Ba3GeO5 (P4/ncc); HSE06 hybrid DFT; computed min. direct gap 4.68 eV; computed band gap with SOC 4.66 eV
SrRu$_{2}$Zn$_{2}$B (P4/mmm, #123); r2SCAN meta-GGA; local magnetic moment on Ru 0.25 μB
Y$_{6}$TeSe$_{2}$S$_{3}$ (C2/m, #12); r2SCAN meta-GGA; ε$_{1}$ at 633 nm -6.4; ε″(633 nm) 10
TaNbB$_{4}$ (Immm, #71); r2SCAN meta-GGA; V/N 9.2 Å³/atom
AgBiMgTe$_{3}$ (P2$_{1}$/m, #11); r2SCAN+rVV10; N(E$_{F}$) 0.011 per eV per atom
BaCrF$_{4}$ (C2/m, #12); r2SCAN+U; bulk/shear modulus ratio 2.14; longitudinal speed of sound 3.90 km/s; v$_{t}$ 2.09 km/s; average sound velocity 2.34 km/s; characteristic Debye temperature Θ 268 K; amorphous limit of the lattice thermal conductivity 0.67 W m⁻¹ K⁻¹
Ag$_{3}$Sn$_{4}$Se$_{8}$ (C2/m, #12); r2SCAN+rVV10; plasma energy 3.64 eV; root mean square (RMS) electron velocity on the Fermi surface 5.95 ×10⁵ m/s; bulk resistivity × electron mean free path 22.7 ×10⁻¹⁶ Ω m²; lowest free-carrier plasma energy 3.49 eV; ω$_{p}$,max 3.78 eV; ρλ product along the best axis 21.3 ×10⁻¹⁶ Ω m²
Fe2IrGe (F-43m); r2SCAN meta-GGA; shear modulus 53.0 GPa; Young's modulus of elasticity 146 GPa; ν 0.38; calculated density 12.1 g/cm3; inverse volume compressibility 205 GPa; universal anisotropy factor A$_{U}$ 5.2